Simulation summary

* clean (0001) surface of ruthenium, surface Ru atom (bonded to H and 9 Ru; level with the adsorbate-free surface's top heavy atom; one of 4 alike) beside reacted Mo(C6H6)2 (split into C12H10Mo (on Ru) and 2 × H (on Ru)), surface coverage 0.99 nm⁻²: r2SCAN on r2SCAN+rVV10 geometries (remark: other products may be lower) Bader effective charge of ruthenium in the ground state 0.01 e, final-state partial charge on Ru from Bader analysis, including the charge of the core hole -0.27 e, max–min spread in initial-state Ru 3d5/2 chemical shifts among like atoms 0.08 eV